Calculated properties

Q: What does BLYP give for a (10-10)-oriented surface of Ca2MgRh3 in P63/mmc, no. 194 (4.7 Å thick) (remark: doubtful: it includes the strain energy of another functional's geometry)?
A: The surface energy is 1.00 J/m2.